Simulation summary

## SiC (silicon carbide) (F-43m), N interstitial at the Si-core Lomer dislocation, Burgers vector 1/2⟨110⟩, line along ⟨110⟩, glide plane (001), core structure: 5/7 ring, one defect per 12.3 Å of line
HSE06 on r2SCAN geometries results
remark: the same calculation in r2SCAN missed its lab check in Si; may be much too strong, as the cell's other dislocations add to the shear; the crystal between the cell's cores is strongly sheared
binding energy to the dislocation (positive if they attract, Fermi level at mid-gap, charge 0 at the core and +1 in the bulk): 3.96 eV
binding energy to the dislocation (positive if they attract, charge +3): 4.36 eV
binding energy to the dislocation (positive if they attract, charge 0): 3.97 eV